Simulation summary

[r2SCAN+D3(BJ)] ordered In0.25Ga0.75Te0.75Se0.25 (space group P3m1, No. 156), (0001)-plane biaxial strain: +1.5%: V/N = 30.9 Å3/atom